DFT results

Crystal & Space group & Case & Theory & Mean lattice constant a (of the host's cell) [Å] \\
\hline
wolfram (W) & Im$\bar{3}$m & ordered alloy with Sn substituting for 1 of 16 W atoms, charge-neutral W$_{15}$Sn cell with Pm-3m symmetry & r²SCAN & 3.181 \\